Calculated properties

Sc5IrZn4 (P4/mmm) was studied in DFT-PBEsol, where its heat of formation equals -0.51 eV atom⁻¹.
The (100) surface of Sr3Al2SnGe (strontium aluminum tin germanide) (Imm2, no. 44) (10.8 Å film) was studied in DFT-PBEsol, where its workfunction equals 3.52 eV.
Within SevenNet-l3i5 (machine-learned potential), a Be(Fe) center in intermetallic CoFe (Pm-3m, no. 221) (1 in 16) is found to have a substitution energy of -1.17 eV.
Within MACE-MPA-0 (machine-learned potential), a Bi(Se) center (next to 1 Cu and 2 Sc) in BaScCuSe3 (barium scandium copper selenide) (P2_1/m, no. 11) (1 in 12) is found to have a substitution energy of 2.82 eV.
The (100) surface of rubidium tetrachlorochromate(II) (I4/mmm, no. 139) (9.9 Å film) was studied in DFT (r2SCAN), where its workfunction equals 3.22 eV.
A (0001)-oriented slab of Sc4Ir2Si (scandium iridium silicide) (about 15 Å thick (on the ordered crystal's own axes), with Ti for the outermost Sc) was studied in hybrid DFT (HSE06) (remark: doubtful), where its workfunction equals 3.13 eV.
Within vdW-DF2, a Vac(Co) (q = 0) center in intermetallic Sc6RuCo (I4/mmm, no. 139) (32-atom cell, from the pure elements) (remark: doubtful: it includes the strain energy of another functional's geometry) is found to have a defect formation enthalpy ΔHf of 0.98 eV.
Within hybrid DFT (HSE06), an Al(Ti) center (14-fold site) in ω-titanium (1 in 36) is found to have a substitution energy of -0.76 eV.